First-principles data

* unsupported (-111) nanosheet comprising 8 cationic layers of m-Hf0.5Zr0.5O2 (P21/c), bare, with alternating planes of hafnium and zirconium: r²SCAN+rVV10 (remark: not checked against measurements) average nearest-neighbour bond length in cation plane 7 starting from the higher-vacuum-level face 2.134 angstrom, average nearest-neighbour bond length in cation plane 8 starting from the higher-vacuum-level face 2.114 angstrom